Computed values

r²SCAN predicts that monoclinic Cu8Au2Si (copper gold silicide) (space group No. 12) has an interband ε_2 at 3 eV of 8.4 and an interband ε_2 at 5 eV of 5.9. r²SCAN predicts that orthorhombic ScIrSi2 (scandium iridium silicide) (space group No. 62) has a d_NN(Ir–Si) of 2.42 Å and a d_NN(Sc–Si) of 2.75 Å. r2SCAN+rVV10 gives the 121Sb Mössbauer spectrum of CaInSb (space group I4/mmm) a Sb isomer shift δ (vs. InSb) of 0.19 mm/s, a quadrupolar coupling constant at the Sb nucleus of -7.71 mm/s, an EFG V_zz (Sb) of 17.6 ×10²¹ V/m² and a Sb quadrupolar asymmetry parameter η_Q of 0.00. r²SCAN gives tetragonal Sr-La-Pt compound SrLaPt2 (space group No. 123) a mean net atomic charge of Sr from Bader analysis of 1.37 e, a mean net atomic charge of La from Bader analysis of 1.53 e and a mean net atomic charge of Pt from Bader analysis of -1.45 e. r²SCAN predicts that tetragonal Li-Rh-In compound LiRh4In3 (space group No. 139) has an average interband ε₂ between 800 and 2500 nm of 19. r2SCAN shifted to the HSE06 gap gives trigonal KBa2RhH8 (potassium barium rhodium hydride) (space group No. 164) a refractive index extrapolated to infinite wavelength of 2.00, a high-frequency relative permittivity of 4.00, a n(589 nm) of 2.09, a long-wavelength Δn of 0.011, a 589 nm birefringence of 0.023 and an Abbe number (ν_d) of 15. r²SCAN gives orthorhombic Zn-In-Ga compound ZnInGa6 (space group No. 25) a Ga 4s electron count per atom (filled states) of 1.2, a DOS-weighted average of E − E_F over occupied Ga 4s states of -5.83 eV, a Ga 4p electron count per atom (filled states) of 2.0 and a DOS-weighted average of E − E_F over occupied Ga 4p states of -3.89 eV. r2SCAN+rVV10 predicts that C10H20Br2GeS4 (space group P2/c) has an average electron effective mass of 1.10 m_e. r²SCAN gives orthorhombic Mg-Ag-Ga compound Mg6Ag5Ga (space group No. 65) an Ag 4d electron count per atom (filled states) of 9.9, a DOS-weighted average of E − E_F over occupied Ag 4d states of -5.45 eV, a Ga 4s electron count per atom (filled states) of 1.7, a DOS-weighted average of E − E_F over occupied Ga 4s states of -6.29 eV, a Ga 4p electron count per atom (filled states) of 3.5 and a DOS-weighted average of E − E_F over occupied Ga 4p states of -2.72 eV. r2SCAN+rVV10 gives trigonal AcAtH2 (space group No. 164) a mean Ac Bader volume of 24.4 Å^3, a mean H Bader volume of 10.6 Å^3 and a mean At Bader volume of 49.2 Å^3. r2SCAN+rVV10 gives rhombohedral NaLiSr2Br6 (sodium lithium strontium bromide) (space group No. 146) a d_NN(Li–Br) of 2.72 Å, a d_NN(Na–Br) of 2.86 Å and a d_NN(Sr–Br) of 3.01 Å. r²SCAN gives cubic Zr-Pt-Sn compound ZrPtSn (space group No. 216) an energy offset between the first and second valence bands of 0.00 eV. r2SCAN+rVV10 predicts that Rb3Tm2PuS6 (space group C2/m) has a density of states effective mass for electrons of 7.3 m_e, an effective DOS N_c (T = 300 K) of 5e+20 cm^-3, a gap to the next-higher conduction band in the same spin channel of 0.07 eV, an energy separation to the opposite-spin conduction band minimum of 0.49 eV, a density of states effective mass of holes of 14 m_e and a N_V (300 K) of 1.3e+21 cm^-3. r2SCAN+rVV10 predicts that triclinic C28H20N4O10 (space group No. 2) has a C 2p electron count per atom (filled states) of 2.6, a C 2p-band center vs. VBM (occupied states) of -5.45 eV, a H 1s electron count per atom (filled states) of 0.6, a H 1s-band center vs. VBM (occupied states) of -5.95 eV, an O 2p electron count per atom (filled states) of 4.3 and an O 2p-band center vs. VBM (occupied states) of -4.31 eV. r2SCAN+rVV10 predicts that tetragonal Sr6Bi3O2 (strontium bismuth oxide) (space group No. 139) has a volume of 30.7 Å³ per atom. r2SCAN+rVV10 predicts that monoclinic BrHIK (space group No. 6) has an average electron effective mass of 0.40 m_e. r²SCAN gives the 193Ir Mössbauer spectrum of Y2Ir3Si (space group R-3m) a δ_IS (Ir, rel. to Ir metal) of 0.58 mm/s. r²SCAN gives orthorhombic Ta-Sn compound TaSn2 (space group No. 70) a shear modulus G of 53.0 GPa, a modulus of elasticity in tension of 137 GPa, a ν of 0.30, a mass per unit volume of 10.4 g/cc, a K of 111 GPa and a universal elastic anisotropy (A_U) of 0.28. r²SCAN predicts that orthorhombic MgPdIr2O6 (magnesium palladium iridium oxide) (space group No. 65) has a net magnetization of 0.18 T and a P(E_F) of -69 %. r²SCAN gives tetragonal Cu2GaInPd2Zr2 (space group No. 115) a CIE L* of 71, a colour parameter a* of 6, a b* (CIELAB color) of 0.00 and a chroma (C*_ab) of 6. r2SCAN+rVV10 gives monoclinic Sn3WO6 (tin tungsten oxide) (space group No. 15) a mean net atomic charge of Sn from Bader analysis of 1.43 e, a mean net atomic charge of W from Bader analysis of 3.07 e and a mean net atomic charge of O from Bader analysis of -1.23 e. r2SCAN+U+rVV10 gives monoclinic Rb2Cu2MnCl6 (rubidium copper manganese chloride) (space group No. 12) an average electron effective mass of 0.47 m_e. r2SCAN+rVV10 predicts that rhombohedral Cl4ORb6 (space group No. 167) has an E_hull of 0.0 meV/atom, a cohesive energy (E_coh) of 3.17 eV/atom and a mass per unit volume of 3.16 g/cc. r2SCAN+rVV10 shifted to the HSE06 gap gives hexagonal MgSe2 (magnesium selenide) (space group No. 194) a calculated absorption onset energy minus bandgap of 0.16 eV, an optical absorption edge at 10 μm⁻¹ (direct transitions only) of 2.38 eV, an α at 589 nm (direct transitions only) of 6.8 per μm and an ideal solar cell efficiency for a 0.5 μm thick absorber with direct absorption only of 20.0 %.